According to r2SCAN meta-GGA, Co1 La2 N1 Pd1 [P4/mmm] has an interband ε2 (3 eV) of 9.6 and an interband ε2 (5 eV) of 7.7.